When interstitial Be in VMoC (space group P3m1) is calculated with DFT-r2SCAN (remark: with one C atom pushed out of its site), the volume that one added Be atom takes up is 5.5 Å³.
We ran DFT-r2SCAN on the beryllium interstitial in Mn2FeGe3 (space group Cmmm) (remark: with one Mn atom pushed out of its site) and found that its volume that one added Be atom takes up is 1.2 Å³.
We ran DFT-r2SCAN on interstitial Be in HfTaN (space group P4/nmm) (remark: with one N atom pushed out of its site) and found that its volume that one added Be atom takes up is 15.6 Å³.
We ran DFT-r2SCAN on the beryllium interstitial in trinickel boride (space group Pnma) (remark: with one B atom pushed out of its site) and found that its volume that one added Be atom takes up is 8.9 Å³.
When interstitial Be in Ni5Si2 (space group Cccm) is calculated with DFT-r2SCAN, the volume that one added Be atom takes up is 7.8 Å³ and the change of the cell's net moment with one Be atom added is 0.00 μB.
We ran DFT-r2SCAN on interstitial Be in CoNi7Si8 (space group P-1) and found that its volume that one added Be atom takes up is 7.3 Å³ and its change of the cell's net moment with one Be atom added is 0.00 μB.
We ran DFT-r2SCAN on the beryllium interstitial in dicalcium stannate (space group Pbam) and found that its volume that one added Be atom takes up is 10.4 Å³ and its change of the cell's net moment with one Be atom added is 0.00 μB.
We ran DFT-r2SCAN on the beryllium interstitial in Ni2GeSi (space group P21/m) and found that its volume that one added Be atom takes up is 8.8 Å³ and its change of the cell's net moment with one Be atom added is 0.00 μB.
When interstitial Be in Sr4Bi6O19 (space group I23) is calculated with DFT-r2SCAN, the volume that one added Be atom takes up is 7.9 Å³ and the change of the cell's net moment with one Be atom added is 0.00 μB.
When the beryllium interstitial in MgCdO2 (space group R-3m) is calculated with DFT-r2SCAN, the volume that one added Be atom takes up is 17.3 Å³ and the change of the cell's net moment with one Be atom added is 0.00 μB.